* Al segregated at the Σ5 (310)[001] symmetric tilt grain boundary in fcc Ir, 1 solute atom per 0.94 nm²: PBEsol (remark: the same calculation in r2SCAN missed its lab check) segregation energy from a substitutional site in bulk Ir (negative if bound) (most stable site) -0.23 eV